Computed values

With DFT-r2SCAN, we obtain for Mn₅Al₂SiB₂ [P4/mbm] an average Bader volume of Mn of 12.0 Å^3, an average Bader volume of Al of 6.9 Å^3, an average Bader volume of Si of 12.9 Å^3 and an average Bader volume of B of 10.2 Å^3.
Calculations on the lithium strontium chromium nitride Li₂SrCrN₃ [Pbca] with DFT-r2SCAN yield a nearest-neighbour bond length d(Cr–N) of 1.69 Å, a nearest-neighbour bond length d(Li–N) of 1.97 Å and a nearest-neighbour bond length d(Sr–N) of 2.55 Å.
Calculations on SrCaGa [Pnma] with DFT-r2SCAN yield an interband contribution to ε2 at 3 eV of 4.5 and an interband contribution to ε2 at 5 eV of 3.5.
Calculations on the Sc-Cu compound ScCu [Cmcm] with DFT-r2SCAN yield an absorption cross section per unit volume of a small sphere in water from 400 to 700 nm of 25 μm²/μm³ and an absorption cross section per unit volume of a small sphere in water from 700 to 1350 nm of 5.4 μm²/μm³.
With r²SCAN+rVV10 shifted to the HSE06 gap, we obtain for the gallium telluride Ga₄Te₃ [Pnnm] an a-axis refractive index at 589 nm of 4.99, a refractive index along the b axis at 589 nm of 4.71 and an index of refraction along c at a wavelength of 589 nm of 5.23.
With DFT-r2SCAN, we obtain for the Fe-Ta-In compound Fe₂TaIn [Fm-3m] a volume of 15.0 Å³ per atom.
Calculations on C₅H₁₀F₂N₂ [C2/c] with r²SCAN+rVV10 yield a F 2p electron count per atom (filled states) of 5.3 and an occupied F 2p band centre relative to the VBM of -5.48 eV.
Calculations on Li₃In(BO₃)₂ [P2₁/c] with DFT-r2SCAN yield a mean net atomic charge of Li from Bader analysis of 0.90 e, a mean net atomic charge of In from Bader analysis of 1.98 e, a mean net atomic charge of B from Bader analysis of 2.41 e and a mean net atomic charge of O from Bader analysis of -1.58 e.
With r²SCAN+U, we obtain for the barium nickel platinum oxide Ba₂NiPtO₆ [P-3m1] a principal EFG component Vzz at the Ba site of 15.5 ×10²¹ V/m², a barium electric field gradient (EFG) asymmetry parameter of 0.00, an absolute value of the nuclear quadrupole coupling constant of barium of 88.4 MHz, a Ba NQR frequency ν_NQR (highest line) of 44.2 MHz, a principal EFG component Vzz at the Ni site of 4.04 ×10²¹ V/m² and a nickel electric field gradient (EFG) asymmetry parameter of 0.00.
Calculations on Na₃SrEu₂Sb₂As [Amm2] with r²SCAN+rVV10 yield a magnitude of the Eu spin magnetic moment with spin-orbit coupling of 6.87 Bohr magnetons and a total spin magnetic moment with spin-orbit coupling of 13.95 μB per formula unit.
With r²SCAN + spin-orbit coupling, we obtain for AgHBr [Fmmm] a SOC-induced valence-band spin splitting of 0.00 meV, a linear-in-k valence-band spin-splitting parameter of 0.00 eV Å, a spin-orbit-induced spin splitting in the conduction band of 0.00 meV and a conduction-band spin-splitting coefficient α of 0.00 eV Å.
Calculations on the scandium telluride Sc₈Te₃ [C2/m] with DFT-r2SCAN yield an average Bader volume of Sc of 19.1 Å^3 and an average Bader volume of Te of 36.9 Å^3.
With DFT-r2SCAN, we obtain for the Ca-Pd-Al compound Ca₁₆PdAl₁₂ [Cm] an average Bader volume of Ca of 19.2 Å^3, an average Bader volume of Pd of 43.2 Å^3 and an average Bader volume of Al of 36.5 Å^3.
With r²SCAN+rVV10, we obtain for KSmMgCl6 [P-31c] a nearest-neighbour bond length d(Mg–Cl) of 2.51 Å, a nearest-neighbour bond length d(Sm–Cl) of 2.70 Å and a nearest-neighbour bond length d(K–Cl) of 3.09 Å.
With r²SCAN+rVV10, we obtain for the mercury zirconium bromide HgZr₂Br₄ [C2/m] an average Bader volume of Hg of 42.3 Å^3, an average Bader volume of Zr of 16.0 Å^3 and an average Bader volume of Br of 30.9 Å^3.
Calculations on the yttrium molybdenum oxide YMoO₃ [Pnma] with r²SCAN+U yield a bandgap pressure coefficient αP of -24.8 meV/GPa, a theoretical derivative of the band gap with respect to ln V of 4.48 eV, a theoretical change in the smallest direct energy gap per unit volumetric strain of 4.48 eV, a d(log moment)/d(log volume) of 0.31 and a bulk modulus (K) of 181 GPa.
Calculations on Li₄Ba₂GeSi [Pmm2] with DFT-r2SCAN yield a Ba 5p electron count per atom (filled states) of 6.0, an occupied Ba 5p band center relative to the Fermi level of -14.24 eV, a Ge 4s electron count per atom (filled states) of 1.6, an occupied Ge 4s band center relative to the Fermi level of -7.59 eV, a Ge 4p electron count per atom (filled states) of 4.4 and an occupied Ge 4p band center relative to the Fermi level of -1.31 eV.
With r²SCAN+rVV10, we obtain for the barium cadmium bromide BaCd₃Br₈ [R-3m] a nearest-neighbour bond length d(Cd–Br) of 2.79 Å and a nearest-neighbour bond length d(Ba–Br) of 3.13 Å.
With r²SCAN+U, we obtain for manganese(II) hydrogen sulfate [P2₁/c] a Mn 3d electron count per atom (filled states) of 5.1, an occupied Mn 3d band centre relative to the VBM of -1.73 eV, a H 1s electron count per atom (filled states) of 0.4, an occupied H 1s band centre relative to the VBM of -9.29 eV, a S 3p electron count per atom (filled states) of 1.3 and an occupied S 3p band centre relative to the VBM of -7.37 eV.
Calculations on the La-Rh-Pd compound LaRh₂Pd₃ [Cmmm] with DFT-r2SCAN yield a real part of the relative permittivity at 633 nm of -8.3 and an imaginary dielectric function ε2(633 nm) of 25.
Calculations on the gold indium silicide Au₄In₂Si [P2₁/m] with DFT-r2SCAN yield a principal EFG component Vzz at the Si site of 1.87 ×10²¹ V/m² and a silicon electric field gradient (EFG) asymmetry parameter of 0.23.
Calculations on BaAgTeCl [P4/nmm] with DFT-HSE06 yield a theoretical VBM–CBM gap of 2.18 eV.
With r²SCAN+rVV10, we obtain for the Ba-Pt-Ag-Bi compound BaPtAgBi₂ [P4/nmm] a mean imaginary dielectric constant ε₂ due to interband transitions at wavelengths of 800 to 2500 nm of 26.
With DFT-HSE06, we obtain for the hafnium nickel bismuth antimonide Hf₃Ni₄Bi₂Sb₂ [I-42m] a theoretical VBM–CBM gap of 0.52 eV.
With r²SCAN shifted to the HSE06 gap, we obtain for V2O2(CN2) [P-3m1] a long-wavelength index of refraction of 2.35, an ε∞ of 5.52, a 589 nm refractive index of 2.46, a birefringence in the long-wavelength limit of 0.445, a birefringence value (Δn) at λ = 589 nm of 0.502 and an Abbe coefficient of 15.
With r²SCAN+rVV10 shifted to the HSE06 gap, we obtain for the strontium yttrium silver selenide SrYAgSe₃ [C2/m] a refractive index at 589 nm for light polarized at 7° to a of 2.77, a refractive index (589 nm, nearly ⊥ ab plane) of 2.84 and a refractive index along the b axis at 589 nm of 2.84.
Calculations on the yttrium aluminum germanide Y₂Al₂Ge₃ [C2/m] with DFT-r2SCAN yield an interband contribution to ε2 at 3 eV of 17 and an interband contribution to ε2 at 5 eV of 11.
Calculations on HfZrB3 [Cmcm] with DFT-r2SCAN yield an interband contribution to ε2 at 3 eV of 14 and an interband contribution to ε2 at 5 eV of 9.2.
Calculations on Rb₂Sn(PO₄)₂ [P-3] with DFT-r2SCAN yield an electron effective mass mn* (density of states) of 0.60 m₀, an effective conduction band density of states (300 K) of 1.2e+19 cm⁻³, a splitting between the lowest and second-lowest conduction bands of 1.40 eV, a hole eff. mass of 15 m₀, a density-of-states mass md* for holes of 19 m₀ and an effective density of states in the valence band at 300 K of 2.1e+21 cm⁻³.
With DFT-r2SCAN, we obtain for Ac3UO6Cl3 [P63/m] a nearest-neighbour bond length d(U–O) of 2.10 Å, a nearest-neighbour bond length d(Ac–O) of 2.53 Å and a nearest-neighbour bond length d(Ac–Cl) of 3.15 Å.
Calculations on the gallium chloride GaCl₄ [C2/m] with r²SCAN+rVV10 yield a Ga 4s electron count per atom (filled states) of 0.9, an occupied Ga 4s band centre relative to the VBM of -8.44 eV, a Ga 4p electron count per atom (filled states) of 1.5, a Cl 3p electron count per atom (filled states) of 5.2 and an occupied Cl 3p band centre relative to the VBM of -2.52 eV.
With DFT-r2SCAN, we obtain for Sc6RhBi2 [P-62m] a reflectance at 450 nm of 41 %, a reflectance at 550 nm of 37 %, a reflectance at 633 nm of 41 % and a reflectance at 650 nm of 41 %.